When Mg2RuGa3 (R-3m) is calculated with HISS, the theoretical E_g is 0.00 eV.
When MoGeSi (Fdd2) is calculated with PET-OMAD-S (machine-learned potential), the softest optical mode frequency at q = 0 (negative if unstable) is 142.6 1/cm.